Simulation summary

Mg8NiPd5Cu2 [#10] was studied in DFT-HSE06 (remark: doubtful: it includes the strain energy of another functional's geometry), where its mixing energy relative to Mg4Pd3Cu and Mg4Ni3Cu in the R-3m structure equals 3.952 meV/atom.